Crystal  Space group  System  Theory  Result
VMo2O6  P42/mnm, tetragonal  -  AM05  density of states N(E) averaged over approximately EF ± 0.4 eV 0.519 states/eV per atom; DOS spin polarization near EF 32.21 %; largest local magnetic moment (spin contribution) 0.963 Bohr magnetons
Pd2Ta3  I4/mmm, tetragonal  -  DFT-HSE06  density of states N(E) averaged over approximately EF ± 0.4 eV 0.530 states/eV per atom; Hill shear modulus 67.98 GPa; Young's modulus E in the Hill approximation 184.2 GPa; C11 264.5 GPa; C12 223.8 GPa; C13 170.1 GPa
NbTaTi  P3m1, trigonal  W_{Ti} center, 1 of 9 replaced  r2SCAN+SOC  density of states N(E) averaged over approximately EF ± 0.4 eV 1.350 states/eV per atom
Al3NiMg2  P63/mmc, hexagonal  -  r2SCAN+rVV10  density of states N(E) averaged over approximately EF ± 0.4 eV 0.292 states/eV per atom
CuIrS3  C2/m, monoclinic  -  DFT-PBEsol  density of states N(E) averaged over approximately EF ± 0.4 eV 0.438 states/eV per atom
A15 Nb3Sn  Pm-3n  Ca substituting for Sn, 1 in 8  DFT-HSE06  density of states N(E) averaged over approximately EF ± 0.4 eV 0.821 states/eV per atom
ZnCu6O8  I4/mmm, tetragonal  -  DFT-PBEsol  density of states N(E) averaged over approximately EF ± 0.4 eV 0.469 states/eV per atom
Pt4SSe2Te5  P3m1  -  DFT-r2SCAN  density of states N(E) averaged over approximately EF ± 0.4 eV 0.331 states/eV per atom
AlCu4WTi2  P21/m, monoclinic  -  r2SCAN+SOC  density of states N(E) averaged over approximately EF ± 0.4 eV 0.611 states/eV per atom
MoTi4  P-1, triclinic  -  HSEsol  density of states N(E) averaged over approximately EF ± 0.4 eV 0.831 states/eV per atom
Sn2LaO6  I-42m, tetragonal  -  LDA+U  density of states N(E) averaged over approximately EF ± 0.4 eV 0.718 states/eV per atom
NbTa3Cu2Sb6  Fmm2, orthorhombic  -  optB86b-vdW  density of states N(E) averaged over approximately EF ± 0.4 eV 0.546 states/eV per atom
Sc2VInN  P4/mmm  neutral In vacancy, 30-atom cell  DFT-r2SCAN  density of states N(E) averaged over approximately EF ± 0.4 eV 0.532 states/eV per atom; DOS spin polarization near EF 4.69 %; total spin moment per cell 13.73 Bohr magnetons; largest local magnetic moment (spin contribution) 1.879 Bohr magnetons
Cu4Mg2Ca  I4/mmm, tetragonal  neutral V_{Cu} center, supercell size: 28 atoms  DFT-HSE06  density of states N(E) averaged over approximately EF ± 0.4 eV 0.327 states/eV per atom
Ir3RuSi2  Pmc21, orthorhombic  -  DFT-HSE06  density of states N(E) averaged over approximately EF ± 0.4 eV 0.316 states/eV per atom
BiTa4S7  Cm, monoclinic  intermediate pair configuration  r2SCAN+D3(BJ)  density of states N(E) averaged over approximately EF ± 0.4 eV 0.473 states/eV per atom
Ga2In4N5As  P1, triclinic  Si_{Ga} center (4-fold site), 1 of 4 replaced  DFT (LDA)  density of states N(E) averaged over approximately EF ± 0.4 eV 0.137 states/eV per atom
NbTiSe  P4/nmm, tetragonal  Br_{Se} center, 1 of 8 replaced  rVV10  density of states N(E) averaged over approximately EF ± 0.4 eV 0.668 states/eV per atom
CoAl7Pd4  Fd-3m, cubic  distant pair  DFT-PBEsol  density of states N(E) averaged over approximately EF ± 0.4 eV 0.583 states/eV per atom; DOS spin polarization near EF -34.29 %; total spin moment per cell 2.321 Bohr magnetons; largest local magnetic moment (spin contribution) 1.397 Bohr magnetons
Zn8Ir4Sr  C2/m, monoclinic  neutral Ir_{Zn} center (next to 4 Ir and 6 Zn), supercell size: 26 atoms  DFT-r2SCAN  density of states N(E) averaged over approximately EF ± 0.4 eV 0.434 states/eV per atom
Pd2Nb  Fmmm, orthorhombic  -  DFT (LDA)  density of states N(E) averaged over approximately EF ± 0.4 eV 0.704 states/eV per atom
MoVC  Pca21, orthorhombic  B_{C} center, 1 of 8 replaced  DFT-HSE06  density of states N(E) averaged over approximately EF ± 0.4 eV 0.396 states/eV per atom
VRh3  Pm-3m  Ag substituting for Rh, 1 in 24  DFT-r2SCAN  density of states N(E) averaged over approximately EF ± 0.4 eV 0.722 states/eV per atom
Rh3W  P63/mmc, hexagonal  Ga_{W} center, x_Ga = 25%  M06-SX  density of states N(E) averaged over approximately EF ± 0.4 eV 0.445 states/eV per atom
NbZrN2  P63mc, hexagonal  -  DFT-HSE06  density of states N(E) averaged over approximately EF ± 0.4 eV 0.339 states/eV per atom
Pb3Sr  Pm-3m, cubic  -  optB88-vdW  density of states N(E) averaged over approximately EF ± 0.4 eV 0.463 states/eV per atom
In5NiRh4  P4/mmm, tetragonal  -  DFT-r2SCAN  density of states N(E) averaged over approximately EF ± 0.4 eV 0.431 states/eV per atom
Al5Mo  R-3c, rhombohedral  -  vdW-DF3-opt1  density of states N(E) averaged over approximately EF ± 0.4 eV 0.274 states/eV per atom
Sn4TaTi  I4/mcm, tetragonal  -  mBEEF  density of states N(E) averaged over approximately EF ± 0.4 eV 0.586 states/eV per atom
V2NiSe6  C2/m, monoclinic  -  r2SCAN+rVV10+SOC  density of states N(E) averaged over approximately EF ± 0.4 eV 0.306 states/eV per atom
NiIr6Ru  P4/mmm, tetragonal  neutral Ru_{Ni} center, supercell size: 32 atoms  vdW-DF-cx  density of states N(E) averaged over approximately EF ± 0.4 eV 1.004 states/eV per atom
Fe11Si5  Pm-3m  Au substituting for Si (site 2 of 3), 1 in 10  DFT-PBEsol  density of states N(E) averaged over approximately EF ± 0.4 eV 0.920 states/eV per atom; DOS spin polarization near EF 18.47 %; total spin moment per cell 27.82 Bohr magnetons; largest local magnetic moment (spin contribution) 2.570 Bohr magnetons